Calculated properties

delafossite PdCoO2 in R-3m (at 10 GPa) was studied in TM, where its density of states within about 0.2 eV of the Fermi level equals 0.120 states/eV per atom. CoPt2Sn in P4/mmm was studied in HSE (remark: not the ground state; doubtful: the run may have ended in a false, metastable or unconverged electronic or spin state), where its density of states within about 0.2 eV of the Fermi level equals 0.226 states/eV per atom, its spin polarisation near the Fermi level equals 12.51 % and its largest spin moment on one atom equals 1.965 μB. 3R-tantalum diselenide (P = 4 GPa) was studied in rVV10, where its density of states within about 0.2 eV of the Fermi level equals 0.816 states/eV per atom and its mean Fermi velocity equals 2.730 10⁵ m/s. trigonal Sc3Te2Se in P-3m1, trigonal (-4.5% uniaxial deformation along [0001]) was studied in HSE, where its density of states within about 0.2 eV of the Fermi level equals 0.529 states/eV per atom, its energy relative to the unstrained cell equals 9.403 meV/atom and its uniaxial stress, positive in tension equals -2.942 GPa. Within OFR2, CrB-type yttrium monosilicide (under uniaxial strain of +1.6% in the [100] direction, other dimensions fixed) is found to have a density of states within about 0.2 eV of the Fermi level of 0.504 states/eV per atom, a mean Fermi velocity of 4.526 10⁵ m/s, an energy relative to the unstrained cell of 2.572 meV/atom and a uniaxial stress, positive in tension of 2.676 GPa. trigonal PbSiCSn in P3m1, trigonal was studied in LAK, where its density of states within about 0.2 eV of the Fermi level equals 0.306 states/eV per atom and its mean Fermi velocity equals 7.938 10⁵ m/s. orthorhombic Au3SF2 in Immm, orthorhombic (+2.4% uniaxial deformation along [100]) was studied in PBEsol+D3(BJ), where its density of states within about 0.2 eV of the Fermi level equals 0.252 states/eV per atom. tetragonal Nb3W4Mo in P4/mmm, tetragonal was studied in GGA-PBEsol, where its density of states within about 0.2 eV of the Fermi level equals 0.483 states/eV per atom, its shear modulus (Hill average) equals 105.7 GPa, its Young's modulus (Hill average) equals 279.7 GPa, its elastic constant C11 equals 442.8 GPa, its elastic constant C12 equals 179.6 GPa and its elastic constant C13 equals 170.9 GPa. hexagonal SrHgSn in P6_3mc, hexagonal (under uniaxial strain of +2% in the [0001] direction, other dimensions fixed) was studied in r2SCAN+SOC, where its density of states within about 0.2 eV of the Fermi level equals 0.121 states/eV per atom, its energy relative to the unstrained cell equals 0.795 meV/atom and its uniaxial stress, positive in tension equals 0.402 GPa. Within r2SCAN+SOC, LuScZnIn in I4/mmm (+3% biaxial strain in the (110) plane, other dimensions held) is found to have a density of states within about 0.2 eV of the Fermi level of 0.659 states/eV per atom, an energy relative to the unstrained cell of 17.90 meV/atom and a mean in-plane stress, positive in tension of 4.183 GPa. tetragonal CuAl3 in P4/nmm, tetragonal was studied in HSE (remark: doubtful: differences from other cells or methods may come from unequal k-meshes, smearings or other settings), where its density of states within about 0.2 eV of the Fermi level equals 0.272 states/eV per atom. hexagonal Ti3RhAl3Sn2 in P-62m, hexagonal (same cell size and shape as Sc3RhAl3Sn2) was studied in GGA-PBEsol, where its density of states within about 0.2 eV of the Fermi level equals 1.059 states/eV per atom, its spin polarisation near the Fermi level equals 7.75 % and its largest spin moment on one atom equals 0.225 μB.